Computed values

At the r²SCAN level, ordered TaSi0.5Ge0.5 (P2/m, monoclinic) shows an average Ta-site bond length (12 nearest neighbors) of 2.875 Å.